DFT results

Crystal & Symmetry & Case & Method & Remark & Result \\
\hline
As (arsenic) & No. 194 & - & r²SCAN+D4 with the gap of HSE06, with independent particles & - & extinction coefficient k of the film at 193 nm 2.27; optical constant n of the film at a wavelength of 193 nm 2.09 \\
Ca2TmSbO6 & No. 148 & - & hybrid DFT (HSE06) & - & mass density 5.93 g/cm3; energy relative to competing phases -17 meV/atom \\
Li4Ba3Bi4 & No. 71 & - & r²SCAN, from the Fermi surface & - & ⟨ħω_p⟩ 1.24 eV \\
Sn2OF5 & No. 12 & - & r²SCAN with independent particles and HSE06's gap, at 589 nm & - & double refraction at 589 nm (if that is longer than the direct-gap wavelength) 0.066; refractive index at 589 nm (for photon energies below the direct gap) 1.71 \\
Mo2C (molybdenum hemicarbide) & No. 60 & (121) surface plane & DFT (r2SCAN) & - & specific surface energy 2.81 J m-2 \\
YMoN2 & No. 2 & - & DFT (r2SCAN) & - & volume 11.9 Å³ per atom \\
Y3GaO6 & No. 36 & - & DFT (r2SCAN) & - & bulk modulus B 150 GPa \\
Ta2Nb3Mo2 & No. 166 & - & DFT (r2SCAN) & - & net magnetization 0.00 μB per atom \\
Sc4ZrN5 & No. 139 & - & DFT (r2SCAN) & - & bulk modulus B 225 GPa \\
BiMnVO5 & No. 2 & - & derived from Berry phases for the Born charges (r²SCAN+U) & - & max. principal BEC of V 4.47 e \\
LaZrPd6 & No. 123 & - & G0W0@r²SCAN & - & τ_e at 2 eV (G₀W₀) 18.3 fs; electron λ_inel (2 eV, G₀W₀) 3.9 nm; electron λ_inel (5 eV, G₀W₀) 1.4 nm; hot-hole lifetime at 2 eV (G0W0) 20.8 fs; inelastic mean free path (IMFP) of 2 eV holes from G₀W₀ 5.2 nm \\
M-type lutetium orthotantalate & No. 15 & - & Boltzmann equation in r²SCAN & - & fraction of the phonon thermal conductivity carried by interband tunneling at 300 K (r2SCAN BTE) 6.82 %; κ_L,max/κ_L,min at 300 K (r2SCAN, BTE) 1.60; lowest directional κ_L at 300 K (r2SCAN, phonon BTE) 4.25 W/(m K); mean relative phonon linewidth at 300 K (BTE, r2SCAN) 2.26 %; directionally averaged lattice thermal conductivity κ_L at 300 K from the r2SCAN phonon BTE 5.75 W/(m K); isotropically averaged lattice contribution to the thermal conductivity for a crystallite size of 20 nm at 300 K (DFT, r2SCAN) 2.99 W/(m K) \\
MgTi2O4 & Cmcm & - & r²SCAN+rVV10 & - & volume 9.7 Å³ per atom \\
La2Zr2O7 (lanthanum zirconium oxide) & No. 12 & - & hybrid DFT (HSE06) & - & calculated smallest direct gap 5.74 eV \\
HfTaC & No. 62 & - & DFT (r2SCAN) & - & width of the photon-energy interval showing hyperbolic behaviour 0.00 eV; chroma 4; lightness in CIE L*a*b* colour space 74.2; redness (a*) -1; CIELAB yellow-blue coordinate b* 4; smallest principal value of ħω_p 2.91 eV \\
SmCdGa & No. 189 & (11-20) surface plane & DFT (r2SCAN) & - & specific surface energy 1.22 J m-2 \\
NbSe2Cl2 & P-1 & - & strained cells' stresses (r²SCAN+rVV10) & - & longitudinal modulus C_L as entered in AMSET 53 GPa \\
MnGa2O4 & Fd-3m & (311) surface & DFT (r2SCAN) & may be polar & specific surface energy 1.48 J m-2 \\
IrVO5 & No. 62 & - & r²SCAN+U & - & J_s 0.00 T; modulus of the electron spin polarization P(E_F) 0.00 %; energy change from FM to the most stable non-FM ordering -13 meV per magnetic atom \\
Na2ZnSiTe4 & I-42m & - & DFT (r2SCAN) & - & enthalpy of formation -0.62 eV atom⁻¹ \\
Ag2CdSiSe3S & No. 7 & - & DFT (r2SCAN) & - & net magnetization 0.00 μB per atom \\
K2PdBi2 & Cmcm & - & hybrid DFT (HSE06) & - & calculated smallest direct gap 0.85 eV \\
GaZr3N2 & No. 194 & - & phonons alone in r²SCAN, at 300 K & - & electron MFP at 300 K (r²SCAN, incl. SOC correction if any) 3.3 nm; phonon-limited electrical resistivity at 300 K (r2SCAN, including any spin-orbit correction) 67.59 μΩ cm \\
TaNi7 & I4/mmm & - & DFT (r2SCAN) & - & volume 11.3 Å³ per atom \\